Computed values

According to HSE06 hybrid DFT, Ti on Hf's site near the interface of monoclinic HfO2(001) on amorphous SiO2 (distance from interface 2 into m-HfO$_2$: 0.8 Å, site bonded to 7 oxygen atoms) (remark: one site in one model; this method missed its lab check) has an ε$_{vert}$(0→-1) − E$_{VBM}$(monoclinic HfO$_2$) of 5.79 eV, an E$_{rel}$ (q: 0 → -1, after the vertical transition) of 1.24 eV, an ε$_{vert}$(-1→0) − E$_{VBM}$(monoclinic HfO$_2$) of 3.21 eV, an E$_{rel}$ (q: -1 → 0, after the vertical transition) of 1.34 eV and a ΔQ (0/-1) of 2.4 amu^½ Å.